Simulation summary

crystal; case; theory; remark; binding energy per atom relative to free atoms (positive = bound) [eV]; reaction energy for dissociation into adsorbed fragments of 3 and 3 atoms [eV]
Mn 6-mer on Si(111) with a complete CH3 termination of one CH3 on every top Si atom; lowest-energy structure found, unreacted with the surface; rev-vdW-DF2; "the same calculation in r2SCAN+rVV10 missed its lab check; may include a change of the surface itself; rests on an intact structure that is metastable against reacting with the surface; its magnetic state differs between methods"; 1.54; 4.59